Q: What does HSE06 ΔSCF give for an Al atom (bonded to 1 O at 1.82 Å, 1 C at 2.04 Å and 2 Al at 2.49 to 2.52 Å; 1.2 Å from the defect's centre; 1.2 Å into the amorphous Al2O3 from the interface at the C face (000-1) of 4H-SiC) at an O vacancy (charge -2; 1.8 Å into the amorphous Al2O3 from the interface at the C face (000-1) of 4H-SiC) in a stack of Al₂O₃ on a 4H-SiC(0001) substrate (remark: atoms' shifts narrowly missed their lab check; one small model of the interface; the frozen core made Al's shifts 12% off in test molecules)?
A: The Al 2p CLS vs. mean BE inside defect-free a-Al₂O₃ is -4.14 eV.

Task: estimate the rev-vdW-DF2 result for the band of the N-C stretch of CH3 bonded to N (mixed with the N-C stretch of CH2 bonded to C and N; the higher in wavenumber of 2 such; 3 modes per cell) at the reacting site after the step O-H* + Hf(NEtMe)4 → O-Hf(NEtMe)3* + HNEtMe on Ge(100)-(2×1), with one OH and one H on each dimer, and every OH on the same side of the row (1.3 nm² cell) (remark: the product may have lower forms).
Answer: mean length of the bonds involved in the stretch 1.458 angstrom

Task: estimate the DD-PBE0 on HSE06 geometries result for the Cl-N pair (Cl_O–N_O) in beta-Ga₂O₃ (space group C2/m) (charge +1, spin 1/2, on the O site with 3 Ga at a mean 1.91 Å and the O site with 3 Ga at a mean 1.87 Å, about C1 symmetry, nucleus: N with 3 Ga at 1.89 to 1.93 Å, part of the defect and with the most spin).
Answer: isotropic hyperfine parameter A_iso of ¹⁴N 34.4 MHz, axial part b of the ¹⁴N hyperfine interaction (A∥ = a_iso + 2b) 41.6 MHz, ¹⁴N quadrupole coupling constant e²qQ/h 4.19 MHz and spin density integrated over the atom's Voronoi cell 0.891 electrons

Q: What does DFT-r2SCAN give for bromine trapped by the titanium vacancy in Al₃Ti (space group I4/mmm) (Br next to 3 Ti and 9 Al, one Al atom moved from its own site to a site of Ti) (remark: not checked against measurements)?
A: The binding energy of interstitial bromine to the vacancy excluding ZPE (positive for attraction) is 3.54 eV and the interstitial Br–vacancy binding energy including zero-point energy (positive = attractive) is 3.54 eV.

Q: What does DFT-HSE06 give for the Sc-W pair (Sc_Hf–W_Hf) in monoclinic HfO₂ (charge +2, spin 1/2, about C1 symmetry, nucleus: Sc with 7 O at 2.09 to 2.30 Å, part of the defect, 2.18 Å from the atom with the most spin) (remark: not checked against measurements; the sign means little, as η is near 1)?
A: The ⁴⁵Sc quadrupolar coupling constant CQ is 9.58 MHz and the EFG asymmetry parameter η is 0.99.

Q: What does r2SCAN+rVV10 give for the band of the rock of CH3 bonded to C (mixed with the rock of CH3 bonded to N; the 2nd highest in wavenumber of 4 such; 4 modes per cell) at the reacting site after the step O-H* + Hf(NEtMe)4 → O-Hf(NEtMe)3* + HNEtMe on amorphous SiO2 with 4.1 OH per nm² (1.5 nm² cell) (remark: one small patch, and a learned potential made the glass; the product may have lower forms)?
A: The relative contribution of the named vibration to the band is 31 %.

Q: What does harmonic transition-state theory on optB88-vdW//rev-vdW-DF2 give for the reaction N2H4* → 2 NH2* on Rh(211) precovered with 1.7 (MeCp) per nm² (1.78 nm² cell) (remark: the same calculation in rev-vdW-DF2 missed its lab check on clean surfaces' barriers; the layer has a lower arrangement that the search missed; any barrier to entering the layer is left out)?
A: The log10 of the probability of reaction per impinging gas molecule at 300 °C, provided the layer does not block it is 0.0.

Q: What does r2SCAN+rVV10 give for SiH₂Cl₂/RuO₂(110), clean surface (coverage 0.85 per nm², intact) (remark: the slab's magnetism is unchecked; the slab's magnetism is probably much exaggerated; at best metastable, as a reacted form is lower in r2SCAN+rVV10)?
A: The Bader charge on the adsorbate (net, positive for electron loss) is 0.17 e, the adsorption-induced work function change is -0.89 eV and the adsorbate spin magnetic moment from Hirshfeld partitioning (absolute value) is 0.00 μ_B.

Task: estimate the transition-state theory on RPBE with r2SCAN+rVV10's prefactor result for an isolated Ti adatom at the A step of stepped Re(0001) (square microfacet) (remark: the same calculation in r2SCAN+rVV10 missed its lab check on barriers).
Answer: step-edge diffusion hop rate per path along the lower side of the step at 25 °C 1.1e+07 s⁻¹, step-edge diffusion hop rate per path along the lower side of the step at 100 °C 1.5e+08 s⁻¹, step-edge diffusion hop rate per path along the lower side of the step at 250 °C 3e+09 s⁻¹ and step-edge diffusion hop rate per path along the lower side of the step at 400 °C 1.6e+10 s⁻¹

Task: estimate the G0W0@ωB97X-D3(BJ)//ωB97X-D3(BJ) result for gaseous GaMeI2 (name: diiodo(methyl)gallium) (remark: not checked against measurements).
Answer: electron binding energy of occupied level 8, numbered downward from the highest with degenerate levels taken together 14.8 eV, electron binding energy of occupied level 9, numbered downward from the highest with degenerate levels taken together 20.7 eV, electron binding energy of occupied level 10, numbered downward from the highest with degenerate levels taken together 21.5 eV, electron binding energy of occupied level 11, numbered downward from the highest with degenerate levels taken together 22.5 eV and electron binding energy of occupied level 12, numbered downward from the highest with degenerate levels taken together 27.1 eV

Task: estimate the HSE06 on r2SCAN geometries result for a Zn atom (bonded to 4 O at 1.92 to 1.97 Å) in amorphous In-Ga-Zn oxide (In:Ga:Zn = 3:1:1) (defect-free, quenched sample 5) (remark: such values missed their lab check; a learned potential made the glass; the sign means little, as η is near 1).
Answer: zinc-67 quadrupolar coupling C_Q -8.0 MHz

Task: estimate the rev-vdW-DF2 result for an ordered monolayer of the alcohol C12H26O (R-OH → RO* + ½ H2, R = dodecyl) on unmodified iridium (111) (remark: this kind of calculation missed its lab check).
Answer: most stable coverage by energy per molecule (among 3.93, 4.49 and 5.24) 3.93 molecules/nm²